Computed values

crystal; symmetry; case; functional; remark; result
Al3Ag; C2/c, no. 15; -; r²SCAN+SOC; -; mean density of states in a window of roughly ±0.2 eV centred on EF 0.336 states/eV per atom
SnAg4Sb; P4mm, no. 99; -; hybrid DFT (HSE06); -; mean density of states in a window of roughly ±0.2 eV centred on EF 0.252 states/eV per atom
RbPBr6; C2/m, no. 12; -; PET-MAD-S 1.6 (machine-learned potential); doubtful: it relaxed to a cell whose proportions differ from the given one's by over 8%; formation energy from the elements -0.81 eV atom⁻¹
NbTiB4; Pmma, no. 51; (2,2) superlattice; DFT (r2SCAN); -; Nb–neighbour distance averaged over the 12 closest atoms 2.423 angstrom
HfGeS; P4/nmm, no. 129; -; rev-vdW-DF2; -; formation energy from the elements -1.20 eV atom⁻¹
Hg5CdTe6; P3m1, no. 156; ε_[0001] = -0.8%, uniaxial; hybrid DFT (HSE06); -; cell volume per atom 35.2 Å^3/atom
Ag3NbTa; Cmcm, no. 63; -; PET-OMAD-S (machine-learned potential); -; cell volume per atom 16.8 Å^3/atom
AlScCu2S3Se; P1, no. 1; -; DFT (r2SCAN); -; cell volume per atom 20.3 Å^3/atom
YAgK2I6; R3, no. 146; -; DFT (r2SCAN); -; "density 4.136 g/cc; avg. NN distance rNN 3.125 angstrom; lattice parameter a 8.341 angstrom; unit-cell parameter c 20.71 angstrom; ⟨dNN⟩ (Ag site, 6-fold coordination) 3.075 angstrom"
Sn4PtIr; P4/mmm, no. 123; ε_biax = -0.8% in the (001) plane; DFT (r2SCAN); -; cell volume per atom 21.9 Å^3/atom
TiNiCuAl; F-43m; -; DFT (r2SCAN); -; "lattice parameter a 5.909 angstrom; density 6.346 g/cc; avg. NN distance rNN 2.559 angstrom"
Be2CsCl5; C2, no. 5; -; hybrid DFT (HSE06); -; "Hill shear modulus 7.86 GPa; VRH-averaged elastic modulus E 19.07 GPa; Poisson's ratio νH in the Hill approximation 0.214; aggregate compressional wave velocity VP 2.925 km s⁻¹; transverse acoustic velocity vT in polycrystalline form 1.765 km s⁻¹; Debye temperature ΘD from the average sound velocity 193.6 K"
ZnCaGe; F-43m, no. 216; -; DFT (PBEsol); -; "density 4.670 g/cc; avg. NN distance rNN 2.740 angstrom; lattice parameter a 6.327 angstrom; ⟨dNN⟩ (Ge site, 4-fold coordination) 2.740 angstrom"
Al2ZrGe; I4/mmm, no. 139; -; MS1; -; formation energy from the elements -0.51 eV atom⁻¹
BiCa4S2Br; I4/mmm, no. 139; -; BEEF-vdW; -; "elastic stiffness c33 76.66 GPa; elastic stiffness c44 21.07 GPa; maximum phonon frequency at Γ (simulation cell) 226.7 cm^-1; Poisson's ratio νH in the Hill approximation 0.225; aggregate compressional wave velocity VP 4.429 km s⁻¹; transverse acoustic velocity vT in polycrystalline form 2.638 km s⁻¹"
Zn3Cd3SeTe5; P3m1, no. 156; at a pressure of 2 GPa; Stillinger-Weber (force field); -; minimum optical phonon frequency ω_min at the Γ point (imaginary modes negative) 27.96 cm^-1